We ran DFT-HSE06 on O vacancy in amorphous ZrSiO4 (mean over sites) (remark: this method failed its lab check; a learned potential made the glass; only 3 of 6 sites gave a value) and found that its effective correlation energy U for charge state 0 is 1.53 eV and its effective correlation energy U for charge state -1 is 0.31 eV.